Simulation summary

Mg2Pt2In (space group P4/mbm) / PET-OMAD, Reuss's bound at 300 K (on a structure that the potential relaxed and DFT didn't) / Reuss bulk modulus at 300 K by a learned potential: 87 GPa